crystal & case & functional & remark & result \\
\hline
low-density amorphous structure of InGaZnO$_4$ at 4.75 grams per cubic centimetre & O atom (bonded to 1 Ga and 2 Zn; 2.89 Å from the defect) at an O vacancy holding one H (charge -1; as H on metal; the missing O was bonded to 2 In and 1 Ga; nearest metals Ga at 1.7 Å, In at 1.9 Å, Ga at 3.3 Å, Zn at 3.6 Å and In at 3.7 Å) & LAK on r²SCAN geometries & such values missed their lab check; a learned potential made the glass; it may ionize in a larger cell; metals trap two of the electrons, and in HSE06 such forms are almost never as stable as charge +1 & nuclear quadrupole coupling constant C_Q of ¹⁷O 4.71 MHz \\
amorphous In-Ga-Zn oxide (In:Ga:Zn = 1:3:2) & O atom (bonded to 1 In and 2 Ga; 3.04 Å from the defect) at interstitial H (charge -1; as H on metal; nearest metals Zn at 1.6 Å, In at 2.1 Å, Ga at 2.4 Å, Ga at 3.1 Å and Ga at 3.2 Å) & LAK on r²SCAN geometries & such values missed their lab check; a learned potential made the glass; usually not the lowest form at this charge; includes a lasting rearrangement of the glass & nuclear quadrupole coupling constant C_Q of ¹⁷O 5.08 MHz \\
amorphous In-Ga oxide (In:Ga = 1:1) & O atom (bonded to 1 In and 2 Ga at 1.83 to 2.23 Å), defect-free, quenched sample 2 & r2SCAN meta-GGA & such values missed their lab check; a learned potential made the glass & nuclear quadrupole coupling constant C_Q of ¹⁷O 6.55 MHz; quadrupolar asymmetry 0.30 \\
amorphous multicomponent oxide with In, Ga and Zn cations in a mole ratio of 1:1:2 & O atom (bonded to 2 In and 1 Ga; 3.40 Å from the defect) at an O vacancy holding two H (charge +2; as one H on metal and a hydroxyl; the missing O was bonded to 2 In and 2 Zn; nearest metals Zn at 1.8 Å, In at 2.1 Å, In at 2.4 Å, Zn at 3.0 Å and Ga at 3.4 Å) & HSE06 on r²SCAN geometries & such values missed their lab check; a learned potential made the glass; the sign means little, as η is near 1 & nuclear quadrupole coupling constant C_Q of ¹⁷O -3.61 MHz \\